crystal, space group, experiment, functional, formation energy [eV per atom]
Ge2MgSe2Te, Immm, -, SevenNet-0 (machine-learned potential), -0.4
Fe2GeS4, I-42m, -, PET-OMat-S (machine-learned potential), -0.3
SeO2, Aea2, "SeO2 (P42/mbc): formation enthalpy = -53.9 kcal/mol (crystalline, rotating bomb calorimetry)", LDA, -0.6
NbO6ScSn2, Amm2, -, PBEsol, -2.4
NaAgMgSnS4, I-4, -, r2SCAN, -0.9
TiW, Fd-3m, -, RPA@r²SCAN, 0.0
AlAs2In3Sb2, Pmm2, -, r2SCAN, -0.3
Al3N3O4Si2, I-4m2, -, PBEsol, -1.4